vanadium molybdenum chromium nitride V2MoCrN4 (space group P-6m2)
functional: SevenNet-l3i5 (machine-learned potential)
isotropic shear modulus μ (Hill approximation): 130.3 GPa
Hill-averaged Young's modulus: 342.0 GPa
elastic stiffness coefficient c11: 458.4 GPa
elastic stiffness coefficient c12: 217.1 GPa
elastic stiffness coefficient c13: 164.2 GPa
elastic stiffness coefficient c33: 770.8 GPa

SnSi2O6 (space group C222), 33% unlike-species pairs, P2 ordering
functional: SevenNet-0 (machine-learned potential)
formation energy from the elements: -2.3 eV per atom